Calculated properties

Si vacancy with added H near the interface of pseudomorphic Si0.75Ge0.25 on Si(001), located in Si, interface 1 at a distance of 3.4 Å | DFT-r2SCAN (remark: one site in one model; the same calculation in HSE06 missed its lab check) | energy of the 0/-1 transition level relative to the valence-band edge of Si0.75Ge0.25 0.31 eV